Simulation summary

## rhombohedral SnHf14 (space group R-3, No. 148)
DFT-r2SCAN results
shear modulus of elasticity: 46 GPa
elastic modulus: 122 GPa

## monoclinic MgLuBC2 (space group C2/m, No. 12)
DFT-r2SCAN results
net magnetic moment μ: 0.00 μ_B/atom

## inverse perovskite Ba3GeO (space group Pnma, No. 62)
r2SCAN+rVV10 results
density: 5.45 g/cm³
decomposition energy ΔE_d (compound minus competing phases): -34 meV/atom
atomisation energy per atom: 4.28 eV atom⁻¹

## Ho2O2Se (space group P-3m1)
DFT-PBE results
formation enthalpy: -3.12 eV atom⁻¹

## tetragonal TiFeSr2O6 (space group P4/mbm, No. 127)
DFT-r2SCAN results
volume: 11.6 A^3/atom

## rhombohedral Mo4Al17S32 (space group R3m, No. 160), compare: mixture
LDA against the same mixture results
energy above the competing phase assemblage in the local-density approximation: -35 meV/atom

## trigonal ScNaP2Se6 (space group P-31c, No. 163), gap: G0W0, wavelength: 365, thickness: 500
r2SCAN with independent particles and G0W0's gap, at long wavelengths results
static refractive index in the independent-particle approximation: 2.39
IPA birefringence Δn(0) in the static limit: 0.285

## tetragonal MgCs3Br5 (space group I4/mcm, No. 140)
DFT-HSE06 results
calculated E_g (direct): 5.19 eV